Calculated properties

Compound & Symmetry & System & Functional & Remark & Result \\
\hline
AgAl2Ti(110) slab & P4/mmm, #123 & t_film = 4.1 Å & PBE & - & vacuum work function 4.04 eV \\
orthorhombic MgGeN2 & Pna21 & (100) surface, 13.8 Å film & r2SCAN+D3(BJ)-ATM & - & surface energy σ 2.02 J/m² \\
Mg2O8SiSnZn2 & Imm2, #44 & - & r²SCAN & - & effective mass of electrons 0.31 m0 \\
WSe2 & - & Nb substituting for W in a sheet, 14.3% Nb & LDA & - & vacuum work function 5.52 eV \\
CuPt-ordered GaInP2(11-20) slab & - & t_film = 6.1 Å & HSE06@PBE & - & VBM depth below vacuum 5.71 eV \\
Al2CdHfO6(11-20) slab & P-3m1, #164 & t_film = 5.1 Å & PBE & - & VBM depth below vacuum 5.69 eV \\
SiTi(100) slab & Cmmm, #65 & t_film = 10.9 Å & BLYP & doubtful: it includes the strain energy of another functional's geometry & surface energy σ 0.92 J/m² \\
ScAlN2 & P3m1 & (11-20) surface, 6.7 Å film & LDA & doubtful: it includes the strain energy of another functional's geometry & surface energy σ 1.70 J/m² \\